Simulation summary

Formula  Symmetry  Functional  Debye temperature Θ<sub>D</sub> from the average sound velocity [K]  expt.
Al2PSb  P3m1  GGA-PBE  359.5  -
rock-salt gallium nitride  -  GFN1-xTB (tight binding)  490.1  GaN (wurtzite, P63mc): Debye temperature 600 K
In3AlN4  P3m1  GGA-PBE  419.0  -
GaAlSb<sub>2</sub>  R3m  GGA-PBE  263.0  -